Calculated properties

DD-RSH-CAM predicts that an iron atom occupying a tungsten lattice site in 2H-WSe2 (remark: a less sure level; less sure for a partly filled d or f shell; this method missed its lab check) has a charge-state transition level (0/−) referenced to the VBM of 0.66 eV, a charge-state transition level (0/−) under the CBM of 0.85 eV, a charge-state transition level (−/2−) referenced to the VBM of 1.13 eV and a charge-state transition level (−/2−) under the CBM of 0.38 eV. rev-vdW-DF2 predicts that the reaction Ru(EtCp)(dmpd)* → Ru(EtCp)* + dmpd* on Ru(0001) precovered with 0.6 dmpd per nm² (1.59 nm² cell, dmpd: 2,4-dimethylpentadienyl) (remark: this method missed its lab check on clean surfaces' barriers; the path may rise further; only an estimate, as no saddle converged; further bonds break past the saddle) has an activation energy (Ea) relative to the adsorbed reactant state of 0.92 eV.